HSE06 hybrid DFT gives SrGaAlTe4 (space group P4/nbm) (remark: without LO-TO splitting) a highest phonon wavenumber at q = 0 (without LO–TO splitting) of 344 cm-1. Measurements on ZrSi (B27, Pnma) find a band gap of 0 eV (metallic, no gap). DFT-LDA predicts that zirconium monosilicide (ZrSi) (space group F-43m) has a calculated band gap of 0.00 eV. HSE06 hybrid DFT gives K3NaSe2 (space group P-4m2) a V/N of 35.3 A^3/atom. r2SCAN meta-GGA gives Al4C2SSe (space group I-4) a calculated band gap of 1.87 eV. WC gives BeZnTe2 (space group P-4m2) ([001] axis strained uniaxially by +1.5%) a strain energy E_s of 0.917 meV/atom and a uniaxial stress (+ tensile, − compressive) of 0.883 GPa. HSE06 hybrid DFT predicts that Hf2RuRh (space group Fm-3m) has a calculated band gap of 0.00 eV. DFT (PBEsol) predicts that Ta2VCN2 (space group Cm) has a bulk modulus K of 336 GPa. r2SCAN meta-GGA gives LaInSi2 (space group P-3m1) (-3% equibiaxial strain in (11-20)) a near-Fermi-level density of states (DOS, window half-width ≈ 0.2 eV) of 0.297 states/eV per atom, a strain energy E_s of 16.70 meV/atom and a direction-averaged in-plane stress σ_ip (positive for tension) of -3.750 GPa. HSE06 hybrid DFT gives Hf2TiRuN4 (space group P2/m) a formation energy of -1.21 eV atom⁻¹. r2SCAN meta-GGA predicts that L12 TaCo3 ((111) biaxial strain, ε_∥ = +2.4%, ε_⊥ = 0) has an avg. NN distance r_NN of 2.566 Å, a shortest bond length from Ta to its first coordination sphere of 2.566 Å and a longest Ta bond length in the first coordination shell of 2.607 Å. HSE06 hybrid DFT gives La3Y3InGa2Ge3 (space group C2) a V/N of 26.3 A^3/atom. DFT (PBEsol) gives titanium monosilicide (TiSi) (space group P4/mmm) (in the TiAl lattice) (remark: doubtful) a near-Fermi-level density of states (DOS, window half-width ≈ 0.2 eV) of 0.563 states/eV per atom. DFT-LDA predicts that Pd5Ag (space group P4/mmm) (remark: without LO-TO splitting) has a highest phonon wavenumber at q = 0 (without LO–TO splitting) of 232 cm-1. PET-MAD-S 1.6 (machine-learned potential) predicts that Cs2K2BeAs2 (space group R-3m) has a formation energy of -0.55 eV atom⁻¹. r2SCAN meta-GGA predicts that Nb2W2RuC5 (space group P3m1) has a formation energy of -0.09 eV atom⁻¹. Experiment gives unstrained InGaO3 (β-Ga2O3 type, C2/m) a band gap of 3.3 eV (approximate). rVV10 predicts that InGaO3 (space group Cmc21) (+0.75% uniaxial strain along [100]) has a calculated band gap of 1.12 eV. WC gives BaSr (space group Cmmm) a V/N of 51.4 A^3/atom. r2SCANh gives NaSrAlH6 (space group F-43m) a calculated direct gap E_g,dir of 3.805 eV. When unstrained Si3N4 (amorphous) is measured, the band gap is 5.0 eV (298 K). HSE06 hybrid DFT gives beta-silicon nitride (+1.5% equibiaxial strain in (0001)) a calculated band gap of 5.87 eV. PBEsol+DMFT gives FeCu2Pt (space group P4/mmm) a maximum PM-phase persistent d-shell moment of 2.742 Bohr magnetons and a largest instantaneous d-shell magnetic moment of 2.868 Bohr magnetons. SevenNet-0 (machine-learned potential) gives Ta6PtSn (space group Pm-3) a polycrystalline P-wave velocity of 4.158 km/s, a transverse acoustic velocity v_T in polycrystalline form of 1.813 km/s and a Θ_D (elastic) of 231.3 K. DFT (PBEsol) gives La3YSc4S12 (space group Pm) a formation energy of -2.13 eV atom⁻¹. DFT (PBEsol) predicts that orthorhombic cesium lead tribromide (space group Pnma) ([100] axis strained uniaxially by -1.2%) (remark: without LO-TO splitting) has a highest phonon wavenumber at q = 0 (without LO–TO splitting) of 146 cm-1. HSEsol gives TiCr5 (space group C2/m) a near-Fermi-level density of states (DOS, window half-width ≈ 0.2 eV) of 0.446 states/eV per atom.